First-principles data

* KReO4 [I41/a]: r²SCAN elastic constant (C16) -3.7 GPa
* CaGaIrZn [Cmc21, no. 36]: r²SCAN quadrupole coupling size (Zn) 14.0 MHz, highest NQR line (Zn) 4.12 MHz, field gradient Vzz (Ga) 7.11 ×10²¹ V/m², field gradient's asymmetry (Ga) 0.20, quadrupole coupling size (Ga) 29.4 MHz, highest NQR line (Ga) 14.8 MHz
* TiVSb [Pmmn]: r²SCAN (remark: With all its spins parallel, the crystal lies 78 meV per spin above this order in r2SCAN, which is far less than in the model. So its spins don't follow the model, and none of these values can be relied on) Neel temperature 1080 K, mean field temperature 1650 K, Curie Weiss temperature -1490 K, magnon bandwidth 736 meV, fastest magnon speed 270 km/s, slowest magnon speed 160 km/s
* Ga4TbTi2 [I4/mmm, no. 139]: r²SCAN nearest neighbours (Ga–Ga) 2.59 Å, nearest neighbours (Ti–Ti) 2.77 Å, nearest neighbours (Tb–Ga) 2.89 Å
* Bi2O2S (bismuth oxysulfide) [P-3m1, no. 164]: r²SCAN electron effective mass 0.31 m_e
* Eu2InTl3 [P3m1, no. 156]: r²SCAN states at the Fermi level per eV per atom of its element (Eu 5d) 0.20, states at the Fermi level per eV per atom of its element (Eu 4f) 0.10, states at the Fermi level per eV per atom of its element (Tl 6s) 0.032, states at the Fermi level per eV per atom of its element (Tl 6p) 0.10, states at the Fermi level per eV per atom of its element (In 5s) 0.028, states at the Fermi level per eV per atom of its element (In 5p) 0.11
* Ga2MgPd2Y [P-3m1, no. 164]: r²SCAN shear modulus 33.5 GPa, Young's modulus 90.2 GPa, Poisson ratio 0.35, density 7.04 g/cm³, hydrostatic bulk modulus 93.7 GPa, universal anisotropy index 1.4
* Bi2CmO4Cl [P4/mmm]: HSE calculated least direct gap 1.65 eV